PET-MAD-S 1.6+D3(BJ) (machine-learned potential) gives ordered Sc0.5In0.5N (R3m) (under biaxial strain of -1% in the (0001) plane) a cell volume per atom of 14.7 Å³/atom.
PBEsol gives Cd4SnTe5 (Immm) a lowest ω_opt(Γ) (< 0 if imaginary) of 37.65 cm⁻¹.
HSE06 predicts that LuNiSiN (P4/nmm) has a density of electronic states g(E) within roughly 0.2 eV on either side of the Fermi level of 0.223 states/eV per atom.
LDA gives Sr2Zn3Al (Cm) a cell volume per atom of 22.2 Å³/atom.
HSE06 predicts that LiLu2NbO6 (R3) (remark: without LO-TO splitting) has a highest Γ-point phonon frequency of 746 cm⁻¹.
PBEsol predicts that TiSiC2 (P-4m2) (-1% uniaxial strain along [110]) has an energy difference ΔE with respect to the unstrained lattice of 0.278 meV/atom and a σ (uniaxial, tension positive) of -0.707 GPa.
rSCAN gives CdGaSbTe (Cm) a calculated electronic band gap of 0.21 eV.
HSE06 gives HfNb2Mo (P4/mmm) a calculated electronic band gap of 0.00 eV.
PBEsol gives PdAuSn4 (P4/mmm) a density of electronic states g(E) within roughly 0.2 eV on either side of the Fermi level of 0.449 states/eV per atom, a Drude ħω_p (rms average over x, y and z) of 6.551 eV, an unscreened plasma energy in the basal plane of 6.428 eV, a ħω_p,c of 6.791 eV, an orientationally averaged ρλ figure of merit of 11.46 10⁻¹⁶ Ω m² and an in-plane ρλ product of 11.79 10⁻¹⁶ Ω m².
r²SCAN gives ordered Ga0.5Al0.5BSb2 (Pmm2) (under biaxial strain of +3% in the (001) plane) (remark: doubtful: the gap is so narrow that the bands may be crossed or inverted) a calculated electronic band gap of 0.04 eV.
r²SCAN gives Ta (Pm-3n) an intrinsic resistivity at 300 K of 82.6 micro-ohm cm. As measured, Ta (Im-3m) has a resistivity of 12.45 μΩ cm (293 K).
WC gives Mo3Cr (Immm) a density of electronic states g(E) within roughly 0.2 eV on either side of the Fermi level of 0.698 states/eV per atom and an average vF of 5.848 10⁵ m/s.
r²SCAN predicts that L10 NiFe (P4/mmm) has a calculated electronic band gap of 0.00 eV.
PBEsol gives BiSbGeO5 (Cm) a bulk modulus of 62 GPa.
LDA gives Sr2RuRhFe2Si4 (C222) a density of electronic states g(E) within roughly 0.2 eV on either side of the Fermi level of 0.615 states/eV per atom.
PBEsol gives Sc2BiS4 (C2/m) a cell volume per atom of 23.4 Å³/atom.